Simulation summary

crystal; space group; system; theory; magnetic moment per atom [μB per atom]
MnFeGe4; I422; (100) surface, 11.9 Å film; DFT-PBE; 0.6
tetragonal CaMnSi; P4/nmm, no. 129; -; DFT (LDA); 0.7
monoclinic CoNiPt; P2/m, no. 10; (001) surface, 6.4 Å film; vdW-DF-cx; 1.0
Ta; -; (110) surface slab, about 14 Å thick, with Ti for the outermost Ta; DFT (LDA); 0.0